Simulation summary

| crystal | symmetry | case | theory | remark | result |
|---|---|---|---|---|---|
| AlSH | P-6m2 | - | LDA | - | density of states within about 0.2 eV of the Fermi level 0.165 states/eV per atom; mean Fermi velocity 7.772 10⁵ m/s |
| Zn3BeN2O | P4/mmm | - | PBEsol | - | density of states within about 0.2 eV of the Fermi level 0.072 states/eV per atom |
| Hf2MnFeRu4 | I4/mmm | on the lattice of Ta2MnFeRu4 | HSE06 | - | density of states within about 0.2 eV of the Fermi level 0.380 states/eV per atom; spin polarisation near the Fermi level 56.68 %; largest spin moment on one atom 4.015 μB |
| CaCo2O6 | P-31m, #162 | - | HSE06 | - | density of states within about 0.2 eV of the Fermi level 0.135 states/eV per atom; spin polarisation near the Fermi level -100 %; largest spin moment on one atom 1.059 μB |
| niobium disilicide (NbSi2) | Cmcm, #63 | - | LDA | - | density of states within about 0.2 eV of the Fermi level 0.418 states/eV per atom |
| ZrNiCuAl | F-43m, #216 | under biaxial strain of +1.5% in the (001) plane, other dimensions fixed | r2SCAN | - | density of states within about 0.2 eV of the Fermi level 0.436 states/eV per atom; mean Fermi velocity 3.819 10⁵ m/s; energy relative to the unstrained cell 6.465 meV/atom; mean in-plane stress, positive in tension 4.628 GPa |
| LaPtIn3 | I4mm, #107 | - | PBEsol | - | density of states within about 0.2 eV of the Fermi level 0.495 states/eV per atom; Drude plasma energy (mean over directions) 4.521 eV; Drude plasma energy (in the basal plane) 4.824 eV; Drude plasma energy (along c) 3.843 eV; resistivity times mean free path, ρλ (mean over directions) 15.89 10⁻¹⁶ Ω m²; resistivity times mean free path, ρλ (in the basal plane) 14.09 10⁻¹⁶ Ω m² |
| CuAg4In3 | P-6m2, #187 | - | rVV10 | doubtful | density of states within about 0.2 eV of the Fermi level 0.393 states/eV per atom |
| Ta2NbSb | P4_2/mmc, #131 | - | optB88-vdW | - | density of states within about 0.2 eV of the Fermi level 0.487 states/eV per atom |
| Zr3PtAl3Si2 | P-62m | - | optB86b-vdW | - | density of states within about 0.2 eV of the Fermi level 0.831 states/eV per atom |
| Y2ZrAs3 | I4/mmm, #139 | - | PBEsol | - | density of states within about 0.2 eV of the Fermi level 0.288 states/eV per atom; shear modulus (Hill average) 61.82 GPa; Young's modulus (Hill average) 152.9 GPa; elastic constant C11 172.4 GPa; elastic constant C12 91.36 GPa; elastic constant C13 24.49 GPa |
| InCuSe2 | R-3m | - | LDA | - | density of states within about 0.2 eV of the Fermi level 0.112 states/eV per atom |
| C54 TiGe2 | Fddd | - | rev-vdW-DF2 | - | density of states within about 0.2 eV of the Fermi level 0.370 states/eV per atom |
| Sc2IrPd | P4/mmm, #123 | - | HSE06 | - | density of states within about 0.2 eV of the Fermi level 0.336 states/eV per atom; mean Fermi velocity 7.226 10⁵ m/s; shear modulus (Hill average) 59.91 GPa; Young's modulus (Hill average) 157.9 GPa; elastic constant C11 242.6 GPa; elastic constant C12 78.43 GPa |
| In4BP4Sb | R3m, #160 | P = 3 GPa | HSE06 | doubtful | density of states within about 0.2 eV of the Fermi level 0.067 states/eV per atom |
| Zr6GaSb | Pm-3, #200 | at the lattice parameters of Ta6GaSb | HISS | - | density of states within about 0.2 eV of the Fermi level 0.909 states/eV per atom |